Calculated properties

formula & case & theory & remark & result \\
\hline
the reaction OSiO* → SiO* + O* on Ru(0001) & - & harmonic transition-state theory on RPBE//rev-vdW-DF2 & - & log10 of the forward rate constant in s⁻¹ (200 °C) 7.3; log10 of the forward rate constant in s⁻¹ (300 °C) 8.4; log10 of the forward rate constant in s⁻¹ (400 °C) 9.1; log10 of the backward rate constant in s⁻¹ (300 °C, per site at unit coverages) 7.9 \\
the reaction CCHCHCHCCHCHC* → CCHCHCHC* + CHCHC* on Rh(111) precovered with 3.0 I per nm² & 1.01 nm² cell & harmonic transition-state theory on r2SCAN+rVV10//rev-vdW-DF2 & the same calculation in rev-vdW-DF2 missed its lab check on clean surfaces' barriers; the slab's lower magnetic state isn't used & log10 of the forward rate constant in s⁻¹ (200 °C) 0.9; log10 of the forward rate constant in s⁻¹ (300 °C) 3.2; log10 of the forward rate constant in s⁻¹ (400 °C) 4.8; log10 of the backward rate constant in s⁻¹ (300 °C, per site at unit coverages) -1.6 \\
the reaction Mo(C6H6)(CO)3* + O* → Mo(C6H6)(CO)2* + CO2* on Mo(110) & - & harmonic transition-state theory on optB88-vdW//rev-vdW-DF2 & the same calculation in rev-vdW-DF2 missed its lab check on barriers & log10 of the forward rate constant in s⁻¹ (200 °C, per site at unit coverages) -12.0; log10 of the forward rate constant in s⁻¹ (300 °C, per site at unit coverages) -7.5; log10 of the forward rate constant in s⁻¹ (400 °C, per site at unit coverages) -4.4; log10 of the backward rate constant in s⁻¹ (300 °C, per site at unit coverages) 3.3 \\
the reaction MoO2(HBr)(NH2)Br* → MoO2(NH2)Br* + HBr* on Mo/N-terminated β-Mo2N(001) & - & harmonic transition-state theory on r2SCAN+rVV10//rev-vdW-DF2 & the same calculation in rev-vdW-DF2 missed its lab check on barriers; the barrier may be far too high, as the path may not begin at the reactant's lowest pose; no saddle, as the path falls straight to the products & log10 of the forward rate constant in s⁻¹ (200 °C) -19.2; log10 of the forward rate constant in s⁻¹ (300 °C) -13.7; log10 of the forward rate constant in s⁻¹ (400 °C) -9.9; log10 of the backward rate constant in s⁻¹ (300 °C, per site at unit coverages) -15.1 \\